We ran HSE06 on r²SCAN geometries on an In atom (neighbours O at 2.06, 2.07, 2.09 and 2.30 Å; H at 1.80 Å; nearest metal Zn at 2.98 Å; 1.8 Å from the defect) at an O vacancy holding one H (charge +1; as H on metal; the missing O was bonded to 2 In and 2 Zn; nearest metals In at 2.0 Å, Zn at 2.2 Å, In at 2.2 Å, Zn at 2.3 Å and Ga at 3.4 Å) in amorphous InGaZnO4 of low density (5.24 g/cm³) (remark: such values missed their lab check, which had only other elements; a learned potential made the glass) and found that its ¹¹⁵In quadrupolar coupling constant C_Q is -216 MHz and its asymmetry parameter η of the electric field gradient tensor is 0.27.